| Crystal | Space group | Case | Functional | Harmonic average of the effective mass of holes over crystal directions [m_e] |
|---|---|---|---|---|
| monoclinic YInGa<sub>4</sub>Al<sub>2</sub>N<sub>8</sub> | Pm | - | PBE | 0.860 |
| trigonal GaAlN<sub>2</sub> | P3m1 | +0.8% isotropic strain within the (0001) plane | GLLB-SC | 0.619 |